Computed values

initially clean α-Al<sub>2</sub>O<sub>3</sub>(0001) surface after adsorption of 5.1 HBr molecules per nm², simulation cell with a 1.37 nm² cross-section parallel to the surface
functional: RPBE//r²SCAN+rVV10
shift of the vacuum level from the unmodified surface, relative to the potential deep in the slab: 2.28 eV

amorphous InGaZnO4 (cooled at 270 K/ps), Ga atom (bonded to 5 O; 3.56 Å from the defect) at an O vacancy holding one H (charge +1; as H on metal; the missing O was bonded to 2 In and 2 Zn; nearest metals Zn at 1.7 Å, Zn at 2.0 Å, In at 2.1 Å, In at 3.0 Å and In at 3.5 Å)
functional: DFT-r2SCAN
remark: such values missed their lab check; a learned potential made the glass
⁷¹Ga quadrupole coupling C_Q (eQV_zz/h): 22.4 MHz
electric field gradient asymmetry parameter: 0.72

amorphous In-Ga-Zn oxide (In:Ga:Zn = 2:1:2), O atom (neighbours Ga at 1.87 Å (which has 4 O), Ga at 1.98 Å (5 O), Zn at 2.05 Å (5 O)), defect-free, quenched sample 2, 1 eV broadening, energy scale calibrated to ZnO's measured peak
functional: r²SCAN with half a core hole
remark: not checked against measurements; a learned potential made the glass
oxygen K-edge photoabsorption cross section at peak 1 of 2: 1.62 Mb
cross section at the 2nd of 2 maxima in the O K-edge NEXAFS: 0.67 Mb

amorphous SiO2 with 4.1 OH per nm², reaction O-H* + Ti(NMe2)4 → O-Ti(NMe2)3* + HNMe2 (Ti(NMe2)4 = tetrakis(dimethylamido)titanium) at a full inhibitor layer of acetic acid (bound by AcOH + OH* → C2H3O2* + H2O; 3.4 per nm²), less one molecule per cell,, 1.45 nm² cell
functional: ωB97M-V//r²SCAN+rVV10
remark: not checked against measurements; from a constrained structure, not a true saddle; one patch of a glass that a learned potential made; the slab has a lower form
E<sub>TS</sub> − E(separated reactants): -0.64 eV
activation barrier relative to the adsorbed state: 0.24 eV
ΔE<sub>TS</sub> = E<sub>TS</sub>(with inhibitor) − E<sub>TS</sub>(without inhibitor), best site on each surface: 0.70 eV

Hf(NEt2)4 adsorbed on Ru(0001), with a full layer of H in fcc hollows, molecular adsorbate, areal density 0.63 nm⁻²
functional: r²SCAN+rVV10
remark: at best metastable, as a reacted form is lower in r2SCAN+rVV10
shortest nonbonded H···Ru distance between adsorbate H and surface Ru: 2.72 Å
largest change in d(Hf–N) from the free to the adsorbed molecule: 0.013 Å
largest change in d(C–H) from the free to the adsorbed molecule: 0.011 Å

freestanding (001)-oriented tetragonal HfO<sub>2</sub> (P42/nmc) thin film with a thickness of 6 cation layers, indexed with a = 3.6 Å, b = 3.6 Å, c = 5.2 Å, coverage of 1 NH<sub>3</sub> per 25 Å² on each surface
functional: one-shot HSE06 on r²SCAN+rVV10 orbitals and geometries
remark: not checked against measurements; the film left that phase as it relaxed, and what it became depends on the search; sensitive to the arrangement of H; the k-mesh can miss a band edge
energy from the valence band maximum to the vacuum level (average of both surfaces): 6.66 eV
electron affinity referenced to the mean vacuum level of the two surfaces: 1.31 eV
theoretical band gap (counting any surface states): 5.35 eV

Ruddlesden-Popper form of Sr<sub>4</sub>Ti<sub>3</sub>O<sub>10</sub>, (001) film at +1% biaxial strain, space group Fmm2, the ideal Ruddlesden-Popper cell's axes a ≤ b
functional: PBEsol on r²SCAN+rVV10 geometries
remark: not checked against measurements
mean Z*<sub>aa</sub>(Sr): 2.47 e
average Born effective charge of Sr along the b axis: 2.47 e
avg. Sr Born effective charge (BEC, cc component): 2.67 e
mean Z*<sub>aa</sub>(Ti): 6.90 e
average Born effective charge of Ti along the b axis: 6.90 e
avg. Ti Born effective charge (BEC, cc component): 6.28 e

native oxide of molybdenum, modeled as amorphous MoO<sub>3</sub> with 4.1 OH per nm², reaction C3H9OSi* + H2O → C3H10OSi + OH* at a full inhibitor layer of (dimethylamino)trimethylsilane (bound by SiMe3(NMe2) + H* → SiC3H9* + C2H7N; 2.7 per nm²), cell footprint 1.46 nm²
functional: r²SCAN+rVV10
remark: this method missed its lab check on layers' densities and losses; a higher saddle may lie on the way; one patch of a glass that a learned potential made
activation barrier relative to the adsorbed state: 0.59 eV
E<sub>TS</sub> − E(separated reactants): 0.15 eV

hydrogen-terminated silicon (111) surface with a single hydrogen atom on every outermost silicon atom, ordered monolayer of the alkene C20H40 (Si-H* + R-CH=CH2 → Si-CH2CH2R*, R = octadecyl), 5.21 molecules/nm², 2 per cell
functional: rev-vdW-DF2
number of gauche torsions along the tails, N<sub>g</sub>: 0 per cell
mean number of adsorbate–substrate bonds: 1 per molecule
average C–Si bond length (molecule–surface): 1.94 Å

gas-phase dissociative ionization e⁻ + Et2S2 → CH3CHSSCH2CH3 + H⁺ + 2 e⁻, parent molecule: diethyl disulfide
functional: r²SCAN-D4//ωB97X-D3(BJ)
remark: not checked against measurements
thermodynamic energy threshold E<sub>thr</sub> at 0 K: 17.33 eV

perovskite BaTiO3 with 2 Al for Ti and 1 O vacancy in 8 formula units, lowest arrangement found, stress-free, space group P4mm, pseudocubic axes a ≤ b ≤ c
functional: DFT (LDA)
remark: the same calculation in PBEsol on the r2SCAN+rVV10 structure missed its lab check
optical dielectric constant along the a axis: 5.82
relative permittivity at optical frequencies for E ∥ b: 5.82
ε^∞_cc: 5.49

acetylacetone (enol) adsorbed on bare Co(0001), coverage 1.19 per nm², intact
functional: rev-vdW-DF2
d<sub>min</sub>(C_ads-Co_surf): 1.99 Å

Si-N bond scission by aqueous HCl in Si(NH<sub>2</sub>)<sub>3</sub>-NH<sub>2</sub> (a model cluster for Si3N4), 3 additional explicit water molecules, 1 M preassociated etchant, direct pathway without adduct formation
functional: ωB97M-V/SMD//B3LYP-D4
remark: this method missed its lab check; a lower path may exist; ωB97M-V's Si-N barriers are far below those from measured etch rates
free energy of activation ΔG<sub>act</sub> (25 °C, max. rise from reactants or any prior minimum): 49.5 kJ/mol
log10 of the per-bond transition state theory rate in s⁻¹ at 25 °C with 1 M preformed etchant complex: 4.1

surface reaction CH<sub>2</sub>CCHCH_ads → C<sub>2</sub>H<sub>2</sub>_ads + CH<sub>2</sub>C_ads over Ir(111)
functional: harmonic transition-state theory on optB88-vdW//rev-vdW-DF2
remark: the same calculation in rev-vdW-DF2 missed its lab check on barriers
log10(k<sub>f</sub>/s⁻¹) at 200 °C: 2.6
log10(k<sub>f</sub>/s⁻¹) at 300 °C: 4.5
log10(k<sub>f</sub>/s⁻¹) at 400 °C: 5.8
lg(k<sub>rev</sub>/s⁻¹) at 300 °C, site-normalised, unit coverages: 1.8

amorphous 1:1:4 indium-gallium-zinc oxide, Zn atom (bonded to 5 O; 3.67 Å from the defect) at an O vacancy holding one H (charge +1; as H on metal; the missing O was bonded to 2 Ga and 1 Zn; nearest metals Zn at 1.9 Å, Ga at 1.9 Å, Ga at 1.9 Å, Ga at 3.2 Å and Ga at 3.4 Å)
functional: LAK on r²SCAN geometries
remark: such values missed their lab check; a learned potential made the glass
⁶⁷Zn quadrupolar coupling constant C_Q: -3.6 MHz

4H-SiC (No. 186), germanium-on-carbon substitution (GeC), 4H, C(h) site, neutral defects at 1×10²⁰ cm⁻³, directionally averaged
functional: PBEsol (partly with r²SCAN force constants) + T-matrix and Boltzmann transport
remark: the same calculation in r2SCAN missed its lab check
reduction in lattice thermal conductivity at 300 K: 60 %
additional thermal resistivity at 300 K: 3.5 m K/kW

ZrCl<sub>4</sub> on the unpassivated (111) face of bixbyite-phase In<sub>2</sub>O<sub>3</sub>, molecular adsorbate, areal density 0.56 nm⁻²
functional: r²SCAN+rVV10
remark: partly dissociated, with a bond stretched by over 18%; at best metastable, as a reacted form is lower in r2SCAN+rVV10
deformation energy of the surface: 0.99 eV
distortion energy of the adsorbate, E<sub>dist</sub>,ads: 2.57 eV
interaction energy between the distorted adsorbate and distorted surface: -6.41 eV
non-local van der Waals contribution to the adsorption energy: -0.48 eV
ΔZPE of adsorption: 0.02 eV
highest harmonic vibrational frequency of the adsorbate: 409 1/cm

amorphous In-Ga mixed oxide with a molar In-to-Ga ratio of 1:1, In atom (bonded to 7 O; to 6 O without the defect; 2.94 Å from the defect) at interstitial H (charge -1; as a hydroxyl; nearest metals Ga at 2.3 Å, In at 2.5 Å, In at 2.7 Å, In at 2.7 Å and In at 2.9 Å)
functional: LAK on r²SCAN geometries
remark: such values missed their lab check, which had only other elements; a learned potential made the glass; metals trap two of the electrons, and in HSE06 such forms are almost never as stable as charge +1
indium-115 quadrupolar coupling C_Q: 238 MHz

gaseous InH(NH2), name: amidohydridoindium
functional: ωB97X-D3(BJ)
energy of zero-point vibrations: 0.793 eV
lowest harmonic vibrational wavenumber: 180 1/cm
highest harmonic frequency ω<sub>max</sub>: 3698 1/cm

the aqueous cleavage of the Si-O bond of Si(OSi(OH)3)2F-OSi(OH)3 (a cluster model of SiO2) by HF, 3 further explicit waters, etchant at 1 mol/L, associative path
functional: r²SCAN-D4/SMD//B3LYP-D4
remark: this method missed its lab check
ΔG<sub>RC</sub> relative to isolated reactants (T = 25 °C): -1.0 kJ/mol
ΔG at 25 °C from the separated reactants to the first transition state (Si–F bond formation with hydrogen transfer): 46.2 kJ/mol
Gibbs free energy of the first intermediate (adduct) relative to the separated reactants at 25 °C: 29.6 kJ/mol
G<sub>rel</sub> of the 2nd TS (H transfer, 25 °C, reference: reactants at infinite separation): 38.3 kJ/mol
G(INT2, adduct) − G(separated reactants) at 25 °C: 35.4 kJ/mol
G(TS3, Si-O breaking) − ΣG(isolated reactants) at 25 °C: 37.6 kJ/mol

PtAl2 (Fm-3m), cleavage on the (100) plane, fluorite-type structure, with a stepped cut in a cell of 4.17 × 8.34 Å
functional: RPBE on rescaled r²SCAN geometries
remark: not checked against measurements
relaxed work of separation W<sub>sep</sub> for the lowest-energy structure found with r2SCAN (both surfaces combined): 2.80 J m⁻²

bare Mo(110) surface, reaction C5H14NSi* + H2O → SiMe3(NMe2) + OH* at a full inhibitor layer of (dimethylamino)trimethylsilane (bound by SiMe3(NMe2) → SiC5H14N* + ½ H2; 2.0 per nm²), 1.54 nm² supercell, gas pressure 10 Pa
functional: transition-state theory on r²SCAN+rVV10
remark: this method missed its lab check on layers' densities and losses
decadic logarithm of the reverse reaction rate constant, k in s⁻¹, at 250 °C: 4.2
E<sub>a</sub>,des of the gaseous product at 250 °C (Arrhenius): 1.16 eV
log10 of the prefactor of desorption of the gaseous product in s⁻¹ at 250 °C: 19.0
log10 of the first-order rate constant for desorption of the gaseous product in s⁻¹ at 250 °C: 7.8
log10 of the reaction probability per impingement at T = 250 °C: -4.4